Computed values

Mg<sub>3</sub>Pt<sub>2</sub>Sn<sub>4</sub> (C2/m, no. 12) by DFT-r2SCAN -> density ρ 8.262 g cm⁻³, mean nearest-neighbor separation 2.765 Å, lattice parameter a 10.06 Å, cell length b 4.998 Å, lattice constant c 8.478 Å, lattice parameter β (conventional cell) 117.8 °
IrTi<sub>7</sub> (P2/m, no. 10) by DFT-r2SCAN -> density ρ 6.665 g cm⁻³, mean nearest-neighbor separation 2.729 Å, lattice parameter a 4.653 Å, cell length b 3.056 Å, lattice constant c 9.291 Å, lattice parameter β (conventional cell) 96.05 °
lutetium disilicide (LuSi<sub>2</sub>) (I4<sub>1</sub>/amd, no. 141) by DFT-r2SCAN -> density ρ 7.027 g cm⁻³, mean nearest-neighbor separation 2.540 Å, lattice parameter a 3.817 Å, lattice constant c 15.00 Å, average distance from the Lu site to its 12 nearest neighbors 3.031 Å; vs expt.: LuSi2 (phase not stated): density = 7.81 g/cm³ (X-ray density)
Mg2Pd (Fm-3m) by DFT-r2SCAN -> density ρ 4.193 g cm⁻³, mean nearest-neighbor separation 2.712 Å, lattice parameter a 6.262 Å, average distance from the Pd site to its 8 nearest neighbors 2.712 Å
CaLaCo2Si4 (Amm2) by DFT-r2SCAN -> density ρ 4.908 g cm⁻³, mean nearest-neighbor separation 2.475 Å, lattice parameter a 4.011 Å, cell length b 4.207 Å, lattice constant c 16.41 Å, average distance from the Co site to its 5 nearest neighbors 2.328 Å
ScAl<sub>6</sub>GaN<sub>8</sub> (P3m1, no. 156) by DFT-r2SCAN -> density ρ 3.666 g cm⁻³, mean nearest-neighbor separation 1.906 Å, lattice parameter a 3.157 Å, lattice constant c 20.39 Å, average distance from the Al site to its 4 nearest neighbors 1.906 Å
Pd<sub>8</sub>Li (I4/mmm, no. 139) by DFT-r2SCAN -> density ρ 10.85 g cm⁻³, mean nearest-neighbor separation 2.708 Å, lattice parameter a 8.238 Å, lattice constant c 3.873 Å, average distance from the Li site to its 12 nearest neighbors 2.718 Å
FeCoNi<sub>4</sub> (Pmmm, no. 47) by DFT-PBEsol -> density ρ 9.218 g cm⁻³, mean nearest-neighbor separation 2.445 Å, lattice parameter a 2.451 Å, cell length b 3.477 Å, lattice constant c 7.389 Å, average distance from the Fe site to its 12 nearest neighbors 2.463 Å
AgAlSTe (P1, no. 1), ordered P1 structure with 58% unlike-atom pairs by DFT-r2SCAN -> density ρ 4.775 g cm⁻³, mean nearest-neighbor separation 2.433 Å, lattice parameter a 6.947 Å, cell length b 7.094 Å, lattice constant c 8.596 Å
Ir<sub>2</sub>Ni (Cmmm, no. 65) by DFT-PBEsol -> density ρ 18.86 g cm⁻³, mean nearest-neighbor separation 2.612 Å, lattice parameter a 3.755 Å, cell length b 11.26 Å, lattice constant c 3.692 Å
YAg<sub>3</sub>Al<sub>2</sub> (Cmmm, no. 65) by DFT-r2SCAN -> density ρ 6.811 g cm⁻³, mean nearest-neighbor separation 2.759 Å, lattice parameter a 5.365 Å, cell length b 9.511 Å, lattice constant c 4.458 Å, average distance from the Ag site to its first coordination shell 2.888 Å
AgAu<sub>4</sub>PdSn<sub>2</sub> (Pm, no. 6), ordered Pm structure with 56% unlike-atom pairs by DFT-r2SCAN -> density ρ 13.81 g cm⁻³, mean nearest-neighbor separation 2.827 Å, lattice parameter a 6.719 Å, cell length b 6.604 Å, lattice constant c 10.52 Å, lattice parameter β (conventional cell) 106.8 °
Mg4Ta4FeRu3Ni4 (P-43m) by DFT-r2SCAN -> density ρ 10.28 g cm⁻³, mean nearest-neighbor separation 2.630 Å, lattice parameter a 6.114 Å, average distance from the Ta site to its 14 nearest neighbors 2.823 Å
In<sub>3</sub>AsS<sub>3</sub> (P2<sub>1</sub>/m, no. 11) by DFT-PBEsol -> density ρ 5.368 g cm⁻³, mean nearest-neighbor separation 2.592 Å, lattice parameter a 7.871 Å, cell length b 3.803 Å, lattice constant c 10.66 Å, lattice parameter β (conventional cell) 91.26 °
Ir<sub>3</sub>Al<sub>3</sub>Si (R-3m, no. 166) by DFT-r2SCAN -> density ρ 11.10 g cm⁻³, mean nearest-neighbor separation 2.541 Å, lattice parameter a 8.278 Å, lattice constant c 5.185 Å, average distance from the Ir site to its 8 nearest neighbors 2.554 Å
Ti<sub>5</sub>Si (Cmmm, no. 65) by DFT-r2SCAN -> density ρ 4.592 g cm⁻³, mean nearest-neighbor separation 2.733 Å, lattice parameter a 3.907 Å, cell length b 12.97 Å, lattice constant c 3.817 Å, average distance from the Si site to its 12 nearest neighbors 2.814 Å
NbMoCo (P2/m, no. 10) by DFT-PBEsol -> density ρ 9.592 g cm⁻³, mean nearest-neighbor separation 2.531 Å
Co<sub>2</sub>Pt<sub>2</sub>Ni<sub>3</sub> (R3m, no. 160) by DFT-PBEsol -> density ρ 13.45 g cm⁻³, mean nearest-neighbor separation 2.507 Å, lattice parameter a 2.605 Å, lattice constant c 43.11 Å, average distance from the Ni site to its 12 nearest neighbors 2.570 Å
LaTiCu<sub>2</sub>Ni<sub>2</sub> (P-3m1, no. 164) by DFT-r2SCAN -> density ρ 7.215 g cm⁻³, mean nearest-neighbor separation 2.538 Å, lattice parameter a 4.083 Å, lattice constant c 6.874 Å, average distance from the Ti site to its 12 nearest neighbors 2.666 Å
Ba<sub>2</sub>PbS<sub>3</sub> (P-3m1, no. 164), ordered P-3m1 structure with 17% unlike-atom pairs by DFT-HSE06 -> density ρ 5.219 g cm⁻³, mean nearest-neighbor separation 3.119 Å, lattice parameter a 4.434 Å, lattice constant c 21.60 Å
NbW<sub>3</sub>Se<sub>6</sub>Te<sub>2</sub> (P-6m2, no. 187) by r²SCAN+D3(BJ) -> density ρ 8.671 g cm⁻³, mean nearest-neighbor separation 2.601 Å, lattice parameter a 3.354 Å, lattice constant c 27.00 Å, average distance from the Nb site to its 6 nearest neighbors 2.778 Å
Ta<sub>4</sub>Rh (I4/m, no. 87) by DFT-r2SCAN -> density ρ 16.08 g cm⁻³, mean nearest-neighbor separation 2.799 Å, lattice parameter a 7.176 Å, lattice constant c 3.316 Å, average distance from the Rh site to its 8 nearest neighbors 2.799 Å
PtCu5Al4 (P3m1) by DFT-r2SCAN -> density ρ 7.625 g cm⁻³, mean nearest-neighbor separation 2.568 Å, lattice parameter a 2.719 Å, lattice constant c 21.12 Å, average distance from the Pt site to its 12 nearest neighbors 2.696 Å
Lu<sub>6</sub>AsS<sub>4</sub> (Cmcm, no. 63) by DFT-PBEsol -> density ρ 9.508 g cm⁻³, mean nearest-neighbor separation 2.627 Å, lattice parameter a 3.736 Å, cell length b 12.26 Å, lattice constant c 19.11 Å, average distance from the Lu site to its first coordination shell 2.682 Å
Pt<sub>7</sub>Co (Fm-3m, no. 225) by DFT-PBEsol -> density ρ 20.25 g cm⁻³, mean nearest-neighbor separation 2.744 Å, lattice parameter a 7.760 Å, average distance from the Pt site to its 12 nearest neighbors 2.744 Å
Ag2TiSe3 (Cmc21) by DFT-PBEsol -> density ρ 5.896 g cm⁻³, mean nearest-neighbor separation 2.428 Å, lattice parameter a 11.55 Å, cell length b 7.018 Å, lattice constant c 6.955 Å, average distance from the Ti site to its 4 nearest neighbors 2.403 Å
Hg<sub>8</sub>Ag (I4/mmm, no. 139) by DFT-r2SCAN -> density ρ 12.91 g cm⁻³, mean nearest-neighbor separation 3.167 Å, lattice parameter a 10.07 Å, lattice constant c 4.342 Å, average distance from the Hg site to its 12 nearest neighbors 3.273 Å
sodium hexafluorotantalate (NaTaF<sub>6</sub>) (P4<sub>2</sub>/mcm, no. 132) by DFT-PBEsol -> density ρ 4.665 g cm⁻³, mean nearest-neighbor separation 1.963 Å, lattice parameter a 4.934 Å, lattice constant c 9.296 Å
AlTaNb<sub>2</sub>W<sub>4</sub> (C2/m, no. 12) by DFT-r2SCAN -> density ρ 14.17 g cm⁻³, mean nearest-neighbor separation 2.756 Å, lattice parameter a 5.549 Å, cell length b 9.081 Å, lattice constant c 5.560 Å, lattice parameter β (conventional cell) 109.2 °
Rb<sub>2</sub>SCl<sub>4</sub> (I4/mmm, no. 139) by DFT-HSE06 -> density ρ 2.420 g cm⁻³, mean nearest-neighbor separation 2.647 Å, lattice parameter a 7.302 Å, lattice constant c 8.873 Å, average distance from the Cl site to its first coordination shell 2.341 Å
NaInSe<sub>2</sub> (I-42d, no. 122) by DFT-r2SCAN -> density ρ 4.043 g cm⁻³, mean nearest-neighbor separation 2.666 Å, lattice parameter a 6.741 Å, lattice constant c 10.69 Å, average distance from the Se site to its 4 nearest neighbors 2.739 Å
potassium uranate (K<sub>2</sub>UO<sub>4</sub>) (I4/mmm, no. 139) by DFT-r2SCAN -> density ρ 5.078 g cm⁻³, mean nearest-neighbor separation 2.212 Å, lattice parameter a 4.340 Å, lattice constant c 13.20 Å, average distance from the K site to its 9 nearest neighbors 2.971 Å; vs expt.: a = 4.34, c = 13.1 Å (K2NiF4 type)